| Formula | Case | Functional | Remark | O K-edge absorption cross section at the 1st of 3 peaks [Mb] | O K-edge XANES peak height (absolute cross section, 2nd of 3 peaks) [Mb] | O K-edge absorption cross section at the 3rd of 3 peaks [Mb] |
|---|---|---|---|---|---|---|
| a-InGaZnO4 at a low density of 5.53 g/cm³ | O atom (of a hydroxyl; neighbours Zn at 2.03 Å (which has 4 O), Zn at 2.05 Å (4 O), In at 2.47 Å (6 O); H at 0.968 Å; 0.97 Å from the defect) at interstitial H (charge +1; as a hydroxyl; nearest metals Zn at 2.5 Å, Zn at 2.5 Å, In at 2.8 Å, Zn at 3.4 Å and In at 3.5 Å), 1 eV broadening, energy scale calibrated to ZnO's measured peak | r2SCAN with a full core hole | not checked against measurements; a learned potential made the glass | 1.56 | 0.87 | 0.46 |